First-principles data

* amorphous Ga-Zn oxide (Ga:Zn = 2:1), O atom (bonded to 4 Ga; 3.46 Å from the defect) at an O vacancy holding one H (charge -1; as H on metal; the missing O was bonded to 3 Ga; nearest metals Ga at 1.9 Å, Ga at 1.9 Å, Ga at 2.3 Å, Zn at 3.2 Å and Ga at 3.3 Å): HSE06 on r²SCAN geometries (remark: such values missed their lab check; a learned potential made the glass; metals trap two of the electrons, and in HSE06 such forms are almost never as stable as charge +1) C_Q (e²qQ/h) of ¹⁷O 2.93 MHz
* 4H-SiC (space group P63mc), Pd on C's site, 4H polytype, hexagonal (h) C site, charge +2, no free-carrier scattering, 1e20 defects/cm³, 300 K, relaxation-time approximation: PBEsol (partly with r²SCAN force constants) + T-matrix and Boltzmann transport (remark: the same calculation in r2SCAN missed its lab check on dopants that give free carriers; the defect's scattering is probably a little low; from a small supercell, whose images affect the defect strongly) cut-off frequency below which phonon modes account for 50% of the lattice heat conduction 5.1 THz, phonon mean free path ℓ at which the normalised accumulated κ is 50% 230 nm
* amorphous SiO₂ surface with an OH density of 4.1 nm⁻², trimethylindium adsorbed, surface cell area 1.45 nm²: transition-state theory on HSE06-D3(BJ)//r²SCAN+rVV10 (remark: not checked against measurements; one patch of a glass that a learned potential made; the slab has a lower form) Ea(molecular desorption, 250 °C) in the Arrhenius rate law 0.68 eV, log10 of the rate coefficient for molecular desorption in s⁻¹ at 150 °C 9.8, log10 of the rate coefficient for molecular desorption in s⁻¹ at 250 °C 11.4, log10 of the rate coefficient for molecular desorption in s⁻¹ at 350 °C 12.4, log10 of the rate coefficient for molecular desorption in s⁻¹ at 450 °C 13.2
* diamond cubic Si (space group Fd-3m), Ag on Si's site, charge -2, spin 1/2, about C1 symmetry, nucleus: Si with 4 Si at 2.36 to 2.37 Å, 3.85 Å from the atom with the most spin: DD-PBE0 on HSE06 geometries local spin population from Voronoi analysis 0.033 electrons
* interstitial H near the interface of HfO2/SiO2 on Si0.5Ge0.5(001) strained to Si, 0.3 Å into the Si0.5Ge0.5 from interface 1, the upper (001) face of Si0.5Ge0.5 against SiO2, bonded to 1 Ge + 1 Si at charge +1, bonded to 1 Si at charge -1: TASK (remark: one site in one model; the same calculation in HSE06 missed its lab check) ε(+1/-1) − E_VBM, Si₀.₅Ge₀.₅ 0.29 eV
* H_i near the SiO₂/Si-strained Si₀.₇₅Ge₀.₂₅(110) interface, d = 0.1 Å from interface 2 into Si₀.₇₅Ge₀.₂₅, q = +1: 2 Si neighbours, q = -1: 1 Si neighbours: DFT-HSE06 (remark: one site in one model) net spin magnetic moment in charge state -1 0.00 μB, shortest bond length of the H atom, to Si, charge state -1 1.518 Å, partial charge of the hydrogen atom from intrinsic atomic orbitals, charge state -1 -0.16 e
* HfF₄ (100) surface, reaction Hf* + 4 F* + 4 HNMe2(g) → Hf vacancy + Hf(NMe2)4(g) + 4 HF(g) at a top Hf atom (originally bonded to 6 F), 1.52 nm² supercell: ωB97M-V//r²SCAN+rVV10 (remark: r2SCAN+rVV10 missed its lab check on which materials etch) overall reaction energy per atom removed 8.40 eV
* step Rh(CH₂CHCH₂)* + H* ⟶ CH₃CHCH₂* + Rh* on the Rh(111) slab: harmonic transition-state theory on optB88-vdW//rev-vdW-DF2 (remark: the same calculation in rev-vdW-DF2 missed its lab check on barriers; the saddle is only one stage's, and another may be higher; DFT didn't follow the whole path) log10(kf/s⁻¹) at 200 °C, per site at unit coverages 4.3, log10(kf/s⁻¹) at 300 °C, per site at unit coverages 5.7, log10(kf/s⁻¹) at 400 °C, per site at unit coverages 6.7, log10 of the backward rate constant in site⁻¹ s⁻¹ at 300 °C and unit coverages 10.7